Compound & Space group & Case & Functional & Migration barrier for interstitial Cu [eV] \\
\hline
BaGeSi$_{3}$O$_{9}$ & P$\bar{6}$c2 & ion: Cu, by: interstitial, directions: 1 & r2SCAN (on a learned potential's structures, which DFT didn't relax again where its forces were small, with any size correction from that potential's own relaxations) & 1.70 \\
SmPaO$_{4}$ & P4/mmm & ion: Cu, by: interstitial, directions: 1 & r2SCAN (on a learned potential's structures, which DFT didn't relax again where its forces were small, with any size correction from that potential's own relaxations) & 2.20 \\
BaLa$_{2}$ZnO$_{5}$ & I4/mcm & ion: Cu, by: interstitial, directions: 1 & r2SCAN (on a learned potential's structures, which DFT didn't relax again where its forces were small, with any size correction from that potential's own relaxations) & 1.36 \\
Sr$_{2}$BeSi$_{2}$O$_{7}$ & P$\bar{4}$2$_{1}$m & ion: Cu, by: interstitial, directions: 1 & r2SCAN (on a learned potential's structures, which DFT didn't relax again where its forces were small, with any size correction from that potential's own relaxations) & 1.77 \\